## triclinic Zn<sub>11</sub>SnTe<sub>8</sub>Se<sub>4</sub> [P1]
r2SCAN+rVV10 results
Young's modulus: 52 GPa

## Cs2Na2SnSi11As10P2 [Pm]
DFT (r2SCAN) results
Young's modulus: 45 GPa

## triclinic Cs<sub>6</sub>Ta<sub>5</sub>NbBrF<sub>35</sub> [P1]
r2SCAN+rVV10 results
Young's modulus: 15 GPa

## orthorhombic SrCuO<sub>2</sub>
DFT (r2SCAN) results
Young's modulus: 125 GPa

## Zn2PtO4 [Cm]
DFT (r2SCAN) results
Young's modulus: 156 GPa

## orthorhombic ZnInAsTe [Pmn2<sub>1</sub>]
r2SCAN+rVV10 results
Young's modulus: 67 GPa

## monoclinic Cs<sub>5</sub>Rb<sub>10</sub>Cu<sub>15</sub>SbO<sub>4</sub>(AsO<sub>4</sub>)<sub>9</sub> [Cm]
DFT (r2SCAN) results
Young's modulus: 33 GPa

## monoclinic Ni<sub>18</sub>ZnGa<sub>11</sub>Al<sub>6</sub> [Pm]
DFT (r2SCAN) results
Young's modulus: 158 GPa